* Co3P5Si [Pmn21]: DFT (PBEsol) formation energy per atom -0.6 eV atom⁻¹
* lithium nitride (LiN) [R-3m]: DFT (r2SCAN) theoretical density 1.58 g/cm³, formation energy with respect to competing phases 91 meV atom⁻¹, cohesive energy 3.48 eV atom⁻¹